Formula & Case & Functional & d_av(Cr–O_ligand) [angstrom] & Mean bond length ⟨Cr–OH⟩ [angstrom] & Mean chromium–oxygen distance for inner-sphere water ligands [angstrom] & Number of solute–outer water hydrogen bonds with the solute as donor & no. of H-bonds accepted from outer H₂O \\
\hline
[Cr(HO2)2(OH)(H2O)3](aq) & octahedral, quartet, ligand bound by 2 O, protonated at O ×2; ligand, in any protonation state: peroxide & B3LYP-D4/C-PCM with 12 explicit outer waters & 1.946 & 1.941 & 2.078 & 8 & 6 \\